Ta3W13 (Amm2) by DFT (r2SCAN) => length of lattice vector a 6.376 Å, b-axis length 9.019 Å, c lattice constant 9.030 Å
Sr2Cu3Ga4Ge (P-4m2), Si substituting for Ga (site 1 of 3), 12.5% Si by DFT (r2SCAN) => length of lattice vector a 4.226 Å, c lattice constant 10.59 Å, average nearest-neighbor distance at the 4-coordinate dopant site 2.430 Å, lattice volume change on a per-atom basis -1.127 %
L10 CoPt (P4/mmm, no. 123), gallium-on-platinum substitution (Ga_Pt), 1 in 16 by DFT (r2SCAN) => length of lattice vector a 2.665 Å, c lattice constant 3.760 Å, average nearest-neighbor distance at the 12-coordinate dopant site 2.659 Å, lattice volume change on a per-atom basis 0.055 %
orthorhombic Y2ScRh3 intermetallic (Cmmm, no. 65) by DFT (r2SCAN) => length of lattice vector a 4.740 Å, b-axis length 14.20 Å, c lattice constant 3.355 Å, mass per unit volume 7.819 g cm⁻³, mean nearest-neighbour (NN) spacing 2.844 Å, minimum distance between any two atoms 2.811 Å
hexagonal calcium mercury oxide CaHgO2 (P63/mmc, no. 194) by DFT (r2SCAN) => length of lattice vector a 3.575 Å, c lattice constant 12.47 Å, mass per unit volume 6.564 g cm⁻³, mean nearest-neighbour (NN) spacing 2.065 Å, minimum distance between any two atoms 1.966 Å
KTlTe5 (Cm), Ca substituting for K, 1 in 4 by DFT (r2SCAN) => length of lattice vector a 10.93 Å, b-axis length 8.938 Å, c lattice constant 5.732 Å, average nearest-neighbor distance at the 9-coordinate dopant site 3.540 Å, lattice volume change on a per-atom basis -2.183 %
monoclinic barium palladium boride Ba2Pd5B4 (C2/m, no. 12), carbon-on-boron substitution (C_B) (9-fold site), 1 in 12 by DFT (r2SCAN) => length of lattice vector a 10.33 Å, b-axis length 5.670 Å, c lattice constant 7.606 Å, average nearest-neighbor distance at the 2-coordinate dopant site 1.516 Å, lattice volume change on a per-atom basis 0.293 %
SrH4O2Cl2 (C2/c), S substituting for Cl, 1 in 8 by r2SCAN+D3(BJ) => length of lattice vector a 11.92 Å, b-axis length 6.437 Å, c lattice constant 6.524 Å, average nearest-neighbor distance at the 2-coordinate dopant site 2.153 Å, lattice volume change on a per-atom basis 1.211 %
Rh3Pd (I4/mmm) by DFT (r2SCAN) => length of lattice vector a 3.827 Å, c lattice constant 7.672 Å, mass per unit volume 12.27 g cm⁻³, mean nearest-neighbour (NN) spacing 2.706 Å, minimum distance between any two atoms 2.706 Å
tetragonal silicon(IV) sulfide, iridium-on-silicon substitution (Ir_Si), 1 in 8 by DFT (r2SCAN) => length of lattice vector a 5.602 Å, c lattice constant 8.618 Å, average nearest-neighbor distance at the 4-coordinate dopant site 2.243 Å, lattice volume change on a per-atom basis 1.201 %
Hf3RhCo2Al3 (P31m) by DFT (r2SCAN) => length of lattice vector a 6.895 Å, c lattice constant 3.446 Å
Co2BiO6 (P-31m) by DFT (r2SCAN) => length of lattice vector a 4.865 Å, c lattice constant 4.609 Å